Computed values

Formula; Space group; Theory; Result
La3Pt5Al6; Pmmn; r²SCAN; "mean Bader basin volume (La) 20.5 Å³; mean Bader basin volume (Pt) 31.3 Å³; mean Bader basin volume (Al) 8.8 Å³"
MgMoN2; P63/mmc; r2SCAN+SOC; "valence spin splitting 0.00 meV; valence spin splitting coefficient α 0.00 eV Å; conduction spin splitting 0.00 meV; conduction spin splitting coefficient α 0.00 eV Å"
Ca2Al2SnSi6O18(OH)2·2H2O; P21/c; r2SCAN shifted to the HSE06 gap; "refractive index at long wavelengths 1.57; electronic permittivity 2.46; refractive index at 589 nm 1.58; birefringence at long wavelengths 0.026; birefringence at 589 nm 0.026; Abbe number 77"
ZrAlGe; Cmcm; r²SCAN; "states at the Fermi level per eV per atom of its element (Zr 4d) 0.79; states at the Fermi level per eV per atom of its element (Al 3p) 0.29; states at the Fermi level per eV per atom of its element (Ge 4s) 0.036; states at the Fermi level per eV per atom of its element (Ge 4p) 0.086"
PtGa; P213; r²SCAN; bulk modulus 192 GPa
C9H4BrNS3; C2/c; r2SCAN+rVV10; "electrons per atom (filled shells, S 3p) 3.7; band centre from the valence band top (filled shells, S 3p) -4.26 eV; electrons per atom (filled shells, Br 4p) 4.9; band centre from the valence band top (filled shells, Br 4p) -3.24 eV"
Hf5MnCo6; Immm; r2SCAN+SOC; "magnetic anisotropy constant 0.081 MJ/m³; magnetic anisotropy energy 0.013 meV per magnetic atom; spin magnetisation 0.58 T"
CaVMoO6; Cc; r2SCAN+U; electron effective mass 9.40 electron masses
La5Zn4Ga; P4/mmm; r²SCAN; magnetic moment 0.04 μB per atom
Rb2SnSb; Pbcm; r2SCAN+rVV10; "nearest neighbours (Sn–Sb) 2.95 Å; nearest neighbours (Rb–Sb) 3.64 Å"
C9H16N2O6; Cc; r2SCAN+rVV10; distance to the next valence band 0.00 eV
Ca3Pd7Zn2; R-3m; r²SCAN; states at the Fermi level 0.36 per eV per atom
Zr2PtN; Cmcm; r²SCAN; "interband ε2 (3 eV) 11; interband ε2 (5 eV) 9.3"
ScZrB4; P6/mmm; r²SCAN; "elastic constant (C11) 552 GPa; elastic constant (C12) 43.9 GPa; elastic constant (C13) 90.7 GPa; elastic constant (C33) 411 GPa; elastic constant (C44) 220 GPa"
Sc3OsC4; C2/m; r²SCAN; "states at the Fermi level per eV per atom of its element (Sc 3d) 0.19; states at the Fermi level per eV per atom of its element (Os 5d) 0.42; states at the Fermi level per eV per atom of its element (C 2p) 0.15"
MgCr4S8; F-43m; r²SCAN; "states at the Fermi level per eV per atom of its element (Cr 3d) 0.25; states at the Fermi level per eV per atom of its element (S 3p) 0.22"